formula, case, functional, remark, thermodynamic transition level ε(+2/+1) relative to the 4H-SiC valence band maximum [eV]
"vacancy on the Si site near the interface of SiO2 on the polar faces of 4H-polytype SiC, model 4", "6.4 Å into the 4H-SiC from interface 2, the C face, (000-1), of 4H-SiC against SiO2, at a site bonded to 4 C", TASK, one site in one model; the defect moves or rebonds away from this site; the same calculation in HSE06 missed its lab check, 0.99